Simulation summary

Formula; Space group; Case; Functional; Formation energy [eV per atom]; experiment
vanadium manganese carbide VMnC; Pna21; -; r²SCAN; -0.29; -
Tc3Sn; Pmmn; no spin; r²SCAN; 0.14; -
Ni2Si; Pnma; -; r²SCAN; -0.53; formation enthalpy -132 kJ/mol (anti-PbCl2 type, low-temperature form, 298 K)
zirconium tungsten selenide Zr2WSe7; P21/m; -; r2SCAN+rVV10; -1.10; -
yttrium magnesium zirconium nitride YMgZrN3; Cmcm; -; r²SCAN; -1.29; -
CaAl4As4S; Pmm2; -; r²SCAN; -0.96; -
tantalum arsenide TaAs2; Immm; -; r²SCAN; -0.45; -
cobalt indium silicide Co2In2Si3; P-3m1; no spin; r²SCAN; -0.25; -
WB2; Pnma; -; r²SCAN; -0.18; -
bismuth indium oxide BiIn2O5; P1; -; r2SCAN+rVV10; -1.56; -
Cu4CrSe5; R3m; -; r2SCAN+rVV10; -0.33; -
scandium tin sulfide Sc2SnS4; Pnma; -; r²SCAN; -1.68; -